{"formula": "La2Pt3Hg3", "sg": "Amm2", "case": "-1.6% biaxial strain in the (001) plane", "xc": "r2SCAN meta-GGA", "first-shell Pt bond distance (max.) [Å]": 3.187, "lattice strain Δd/d0 of the (001) planes [%]": 2.576}
{"formula": "CaNiO", "sg": "P42/mmc", "case": "on the lattice of CaNiN", "xc": "GGA-PBEsol", "polycrystalline shear modulus in the Voigt-Reuss-Hill approximation [GPa]": 50.70, "Young's modulus (Voigt–Reuss–Hill average) [GPa]": 131.3, "elastic stiffness constant C11 [GPa]": 321.5, "elastic stiffness constant C12 [GPa]": 65.67, "elastic stiffness constant C33 [GPa]": 122.6, "elastic stiffness constant C44 [GPa]": 34.44}
{"formula": "YFeC2", "sg": "P4/nmm", "xc": "HSE06 hybrid DFT", "magnetic moment per atom [μB/atom]": 0.4}
{"formula": "Co6FeW", "sg": "#139", "case": "on the lattice of WFeIr6", "xc": "HSE06 hybrid DFT", "remark": "doubtful: the cell isn't fully relaxed", "computed energy gap [eV]": 0.0}
{"formula": "SnMgPb3Se5", "sg": "#166", "case": "R-3m order with 33% unlike pairs", "xc": "r2SCAN meta-GGA", "directional harmonic mean hole mass ⟨1/mh*⟩⁻¹ [m0]": 0.146, "energy difference ΔE with respect to the R3m ordered configuration [meV per atom]": 0.033}
{"formula": "Sc6Ru3Zn3BC2", "sg": "C2/m", "xc": "r2SCAN meta-GGA", "DOS within ~0.4 eV of EF [states/eV per atom]": 0.309}
{"formula": "Nb6PbO16", "sg": "#38", "xc": "SevenNet-l3i5 (machine-learned potential)", "mean atomic volume [Å³/atom]": 14}
{"formula": "Ga5InSb3As3", "sg": "#25", "xc": "r2SCAN meta-GGA", "mean atomic volume [Å³/atom]": 27}
{"formula": "TiSnPb2O6", "sg": "#99", "xc": "SevenNet-l3i5 (machine-learned potential)", "ΘD (elastic) [K]": 333.9}
{"formula": "NiPtSi2", "sg": "#6", "case": "+0.8% biaxial strain in the (001) plane", "xc": "GGA-PBEsol", "mean atomic volume [Å³/atom]": 13}
{"formula": "Na2InGaTe4", "sg": "Amm2", "xc": "SG4", "mean atomic volume [Å³/atom]": 36}
{"formula": "Cu2KPSe4", "sg": "#23", "xc": "r2SCAN meta-GGA", "mass density [g/cm^3]": 4.183, "avg. NN distance rNN [Å]": 2.394, "a [Å]": 6.331, "cell length b [Å]": 7.638, "c [Å]": 8.424, "average nearest-neighbor distance at the 2-coordinate Cu site [Å]": 2.296}